DFT results

At the r²SCAN level, B at the Σ3 (110) twist grain boundary in bcc W (interstitial, 4.69 solute atoms per nm²) shows a shortest B–W interatomic distance of 2.08 Å, a Bader-analysis charge state of the boron solute (negative = electrons gained) of -1.16 e and a normal expansion relative to the clean grain boundary of 0.21 Å.